Simulation summary

formula & space group & case & functional & calculated band-gap energy [eV] \\
\hline
In$_{2}$GaAlN$_{4}$ & #8 & -1% uniaxial strain along [100] & HSE06@PBE & 1.78 \\